With r2SCAN, we obtain for Al-site Ni in zinc-blende aluminium phosphide [F-43m] a net atomic charge of Ni from Bader analysis, defect charge state 0 of 0.49 e and a net atomic charge of Ni from Bader analysis, defect charge state -1 of 0.46 e.
With HSE06, we obtain for Si-site Y in beta-silicon nitride (overall spin moment 1 μB when the defect charge is 0, 0 μB when it is -1) an acceptor ionization energy (0/-1) of 0.64 eV and a trap depth E_c − E_t (0/-1) of 5.13 eV.
Calculations on the gas-phase dissociative ionization e⁻ + ZrMeF → ZrMe + F⁺ + 2 e⁻ with PBE0-D3(BJ)//ωB97X-D3(BJ) (remark: not checked against measurements; a ground state's spin is unsure) yield a thermochemical threshold E_th(0 K) of 24.14 eV.
With rev-vdW-DF2//r2SCAN+rVV10, we obtain for the ligand transfer F* + Si(CH3)3(NMe2) → NMe2* + SiF(CH3)3, which hands NMe2 to a top Zn atom (originally bonded to 4 F and 1 O) on fluorinated hexagonal wurtzite (P6_3mc) ZnO(10-10) with 11.9 F/nm² (simulation cell with a 1.34 nm² cross-section parallel to the surface) (remark: not checked against measurements; the surface is metastable, as it has a lower form) an adsorption energy of the reactant in the initial state, negative when bound of -1.45 eV, an overall reaction energy, separated reactants to separated products of -1.05 eV and a reaction energy from the separated reactants to the separated products, in the surface's lowest form found of -1.04 eV.
With PBEsol ΔSCF on HSE06 geometries, we obtain for an O atom (bonded to 3 Hf at 2.04 to 2.21 Å; 5.0 Å from the defect's centre; 4.3 Å into the amorphous HfO2 from the interface) at an O vacancy (charge +1; spin moment 1 μB; 1.7 Å into the amorphous HfO2 from the interface) in a stack of amorphous Al2O3 capped with amorphous HfO2 (remark: atoms' shifts narrowly missed their lab check; one small model of the interface; the mean of any spin-split line; includes a wider rearrangement of the stack; the carrier is trapped on other atoms nearby) an O 1s binding energy shift relative to the average inside the defect-free amorphous HfO2 of 0.49 eV.
With r2SCAN, we obtain for La/Mo co-substituted Pca2₁ ZrO2 (La on 6.25% of cation sites, Mo on 3.12% of cation sites) (zero stress, single Zr29La2MoO64 SQS, single domain, axis 1 ∥ long axis, axis 3 ∥ P (fluorite reference)) (remark: not checked against measurements) an e33 piezoelectric coefficient of -1.71 C/m2, an e31 piezoelectric coefficient of -2.49 C/m2, an e32 piezoelectric coefficient of -2.03 C/m2, an e15 piezoelectric coefficient of -0.42 C/m2 and an e24 piezoelectric coefficient of 0.64 C/m2.
Calculations on a surface Zr atom (bonded to 5 O and 2 F; 1.4 Å below the surface's top heavy atom; one of 4 alike) of fluorinated monoclinic ZrO2(001) with 7.5 × 10¹⁴ bridging F atoms/cm² with PBEsol ΔSCF on r2SCAN+rVV10 geometries (remark: its lab check passed, but had no case like this; less sure for a transition metal in a compound) yield a Zr 3d5/2 chemical shift referenced to the substrate's own Zr 3d5/2 line of 0.33 eV.
With rev-vdW-DF2 on r2SCAN+rVV10 geometries, we obtain for one HCl molecule in hydrogenated amorphous silicon, with 10% H (modelled as H12Si108) (at one cell's lowest site, centred 2.52 Å from the nearest atom of the undisturbed glass, closest contact Cl to H 2.56 Å) (remark: not checked against measurements; a learned potential made the glass; for the intact gas, which may also react with the glass) an energy of solution from the gas phase (negative if energetically favourable) of -0.42 eV.
Calculations on hydrogen interstitial (H_i) in amorphous In2O3 (Fermi level at the conduction band edge, relative to ½H2) with HSE06 (relaxed in HSE06) (remark: a learned potential made the glass; not checked against measurements) yield a standard deviation over samples of the lowest formation energy among all sites, charge +1 of 0.10 eV and a sample-to-sample spread (1σ) in the formation energy at the most stable site for charge -1, taking only the hydride form for charge -1 of 0.25 eV.
Calculations on NiW3B3 [Cmcm] (r2SCAN-relaxed structure, a < b < c) with r2SCAN + SOC yield a product of bulk resistivity and electron mean free path for current along a, with constant mean free path of 16.4 ×10⁻¹⁶ Ω m², a ρ₀λ product along b (constant mean free path approximation) of 14.1 ×10⁻¹⁶ Ω m², a ρ₀λ product along c (constant mean free path approximation) of 17.5 ×10⁻¹⁶ Ω m² and a ρλ (constant λ, from direction-averaged σ) of 15.9 ×10⁻¹⁶ Ω m².
With transition-state theory on rev-vdW-DF2//r2SCAN+rVV10, we obtain for the reaction O-H* + Ru(tmm)(CO)3 → O-Ru(CO)3(tmm·H)* (Ru(tmm)(CO)3 = tricarbonyl(trimethylenemethane)ruthenium) on TiN(111) covered by a complete O layer continuing the N sublattice, with H on one third of the O atoms (A = 0.93 nm², P = 10 Pa) (remark: this method missed its lab check on sticking probabilities; a structure isn't fully relaxed; the saddle may be that of another motion) an Arrhenius activation energy for reaction from the adsorbed state (250 °C) of 1.49 eV, a log10[k(250 °C)/s⁻¹] for the adsorbed precursor state reacting of -1.4, a log10(k_rev/s⁻¹) at 250 °C of 0.3 and a log10 of the forward rate per site in s⁻¹ at 250 °C, ignoring the reverse reaction of -9.7.
Calculations on Si-site Rh in zinc-blende silicon carbide (q = +1) with PBEsol (remark: from a small supercell, whose images affect the defect strongly) yield a Rh–C distance to the 4 nearest C neighbors of 1.97 angstrom and a harmonic rhodium–carbon stretch constant for the 4 closest carbon atoms of 10.0 eV/Å².